PtAu (P4/mmm)
functional: DFT (r2SCAN)
mixing enthalpy (reference states: Pt and Au, both in space group Fm-3m): 75.63 meV per atom